## PdAu9Ag2 (P4/mmm), Pt substituting for Au (site 3 of 4), 1 in 36
HSE06 results
density of states within about 0.4 eV of the Fermi energy: 0.221 states/eV per atom

## Hf2MoPtSi2 (Pmc2_1)
r2SCAN+SOC results
density of states within about 0.4 eV of the Fermi energy: 0.619 states/eV per atom

## AgIn9Ni5 (P31m), substitutional Cd on the In site (next to 1 Ag, 6 In and 4 Ni), 11.1% Cd
AM05 results
density of states within about 0.4 eV of the Fermi energy: 0.346 states/eV per atom

## As2Ga3In3N4 (P3m1), substitutional Sn on the Ga site (site 2 of 3), 1 in 9
PBEsol results
density of states within about 0.4 eV of the Fermi energy: 0.187 states/eV per atom

## Cu2SnTe3 (Cm)
vdW-DF-cx results
density of states within about 0.4 eV of the Fermi energy: 0.231 states/eV per atom

## CoNi4Si10 (C2/m), neutral Ni vacancy (site 2 of 2), 45-atom cell
LDA results
density of states within about 0.4 eV of the Fermi energy: 0.265 states/eV per atom

## Au5Hf (C2/m), neutral vacant Au site (site 2 of 3), 36-atom cell
HSE06 results
density of states within about 0.4 eV of the Fermi energy: 0.353 states/eV per atom

## Ge3Sn5 (I-42m)
WC results
density of states within about 0.4 eV of the Fermi energy: 0.084 states/eV per atom

## indium metal (Im-3m), Na on a lattice site, 1 in 32
r²SCAN results
remark: doubtful
density of states within about 0.4 eV of the Fermi energy: 0.498 states/eV per atom

## NiAs-type aluminium phosphide (P6_3/mmc), substitutional Ir on the Al site, 4.17% Ir
PBEsol results
density of states within about 0.4 eV of the Fermi energy: 0.176 states/eV per atom

## CoSe (P-3m1), P substituting for Se, 1 in 18
MGGAC results
density of states within about 0.4 eV of the Fermi energy: 0.937 states/eV per atom

## AlGaInIr2PdTa3 (Pm)
r²SCAN results
density of states within about 0.4 eV of the Fermi energy: 0.455 states/eV per atom
energy relative to the composition-weighted average of Ta3Ir2PdGaAl2 and Ta3Ir2PdGaIn2 in their Amm2 forms: 5.179 meV atom⁻¹

## Mo5TaW3 (Imm2)
PBEsol results
density of states within about 0.4 eV of the Fermi energy: 0.484 states/eV per atom
energy relative to the composition-weighted average of TaW8 and TaMo8 in their I4/mmm forms: -1.251 meV atom⁻¹

## Au2Bi4Rh (C2/m), neutral Rh-on-Au antisite (next to 2 Au and 6 Bi), 28-atom cell
BEEF-vdW results
density of states within about 0.4 eV of the Fermi energy: 0.495 states/eV per atom

## AuCu4Zn4 (I4/mmm), substitutional In on the Zn site, 1 in 12
HSE06 results
density of states within about 0.4 eV of the Fermi energy: 0.226 states/eV per atom

## CaGa4Ti2 (I4/mmm), neutral Ga interstitial, 28-atom cell
PBEsol results
density of states within about 0.4 eV of the Fermi energy: 0.659 states/eV per atom